DFT results

compound, symmetry, theory, strongest infrared line [cm-1], strongest infrared line's intensity [km/mol], total infrared intensity [km/mol], highest polar longitudinal frequency [cm-1]
Ca2V(HPO4)2(PO4)·H2O, "C2/c, No. 15", r2SCAN+U and HSE06, 3342, 2346, 20212, 3617
magnesium iodate, "P2_1, No. 4", r2SCAN, 745, 1177, 4973, 864
Cs3B6H12Se4Br, P63mc, r2SCAN, 1049, 1350, 6913, 2550
bismuth sulfide, "R-3m, No. 166", r2SCAN+rVV10 and r2SCAN, 106, 3618, 4113, 264
CuMg2AlSe4, "I-42m, No. 121", r2SCAN, 348, 726, 2125, 379
Ba2YScS5, "Cmc2_1, No. 36", r2SCAN+rVV10 and r2SCAN, 198, 564, 4402, 409
BaPdV2O8, "P-3, No. 147", r2SCAN, 716, 10274, 13745, 954
cerium scandate, "Pnma, No. 62", r2SCAN+U and HSE06, 47, 744, 5889, 671
scandium dioxide, "C2/m, No. 12", r2SCAN, 362, 635, 2254, 672
SrAl2C2, "P-3m1, No. 164", r2SCAN, 555, 4256, 6712, 704
SrCa5O6, "C2/m, No. 12", r2SCAN, 242, 1643, 8204, 552
HfSe3, P21/m, r2SCAN+rVV10 and r2SCAN, 155, 300, 454, 294